| Crystal | Case | Functional | Remark | O 1s binding energy shift in the initial-state approximation, relative to the O mean in the pristine film [eV] | Initial-state oxygen 1s core-electron binding energy minus that of the same atom without the defect [eV] |
|---|---|---|---|---|---|
| InGaZnO<sub>4</sub> in the amorphous phase | O atom (bonded to 1 In and 2 Ga; 3.51 Å from the defect) at interstitial H (charge +1; as a hydroxyl; nearest metals Ga at 2.5 Å, In at 2.6 Å, In at 2.7 Å, In at 2.9 Å and Ga at 2.9 Å) | r²SCAN | not checked against measurements; a learned potential made the glass; includes a lasting rearrangement of the glass; without the cell's charged background, about 0.2 eV higher per unit of positive charge; with the core hole its sign may differ | -0.43 | 0.15 |